First-principles data

* diamond cubic Si (Fd-3m), Bi on Si's site next to interstitial Ni, net spin 0 μB at charge +1 and 1 μB at charge 0: DD-r²SCAN (remark: the pair isn't bound at some charges; such values missed their lab check) relaxation energy (charge +1, from the geometry of charge 0) 0.03 eV, Huang Rhys factor (charge +1, from the geometry of charge 0) 0.98, effective phonon energy (charge +1, along the +1/0 configuration coordinate) 26 meV, relaxation energy (charge 0, from the geometry of charge +1) 0.02 eV, Huang Rhys factor (charge 0, from the geometry of charge +1) 0.92, effective phonon energy (charge 0, along the +1/0 configuration coordinate) 23 meV
* α-Al2O3 (R-3c), F on O's site next to a vacancy of O, net spin 0 μB at charge +1 and 1 μB at charge 0, in a metastable form at charge +1: HSE (remark: such values missed their lab check) relaxation energy (charge +1, from the geometry of charge 0) 1.69 eV, Huang Rhys factor (charge +1, from the geometry of charge 0) 38, effective phonon energy (charge +1, along the +1/0 configuration coordinate) 38 meV, relaxation energy (charge 0, from the geometry of charge +1) 1.70 eV, Huang Rhys factor (charge 0, from the geometry of charge +1) 35, effective phonon energy (charge 0, along the +1/0 configuration coordinate) 42 meV
* 4H-SiC (P63mc), Al on Si's site next to a vacancy of C, on the hexagonal site of C and the quasi-cubic site of Si, net spin 0 μB at charge +1 and 1 μB at charge 0, in a metastable form at charge +1: HSE (remark: such values missed their lab check) relaxation energy (charge +1, from the geometry of charge 0) 0.48 eV, Huang Rhys factor (charge +1, from the geometry of charge 0) 9.8, effective phonon energy (charge +1, along the +1/0 configuration coordinate) 43 meV, relaxation energy (charge 0, from the geometry of charge +1) 0.42 eV, Huang Rhys factor (charge 0, from the geometry of charge +1) 8.8, effective phonon energy (charge 0, along the +1/0 configuration coordinate) 41 meV
* monoclinic hafnium(IV) oxide, Sn_Hf–Ta_Hf center, net spin 0 μB at charge +1 and 1 μB at charge 0, in a metastable form at charge 0: DD-r²SCAN (remark: one charge is never the lowest (negative U); such values missed their lab check) relaxation energy (charge +1, from the geometry of charge 0) 0.95 eV, Huang Rhys factor (charge +1, from the geometry of charge 0) 19, effective phonon energy (charge +1, along the +1/0 configuration coordinate) 43 meV, relaxation energy (charge 0, from the geometry of charge +1) 0.91 eV, Huang Rhys factor (charge 0, from the geometry of charge +1) 18, effective phonon energy (charge 0, along the +1/0 configuration coordinate) 42 meV